Calculated properties

Within B3LYP, rhombohedral Cu3VSeS3 (R3m, #160) (remark: doubtful: it includes the strain energy of another functional's geometry) is found to have an energy of mixing from Cu3VS4 and Cu3VSe4 in the P-43m structure of -0.186 meV/atom.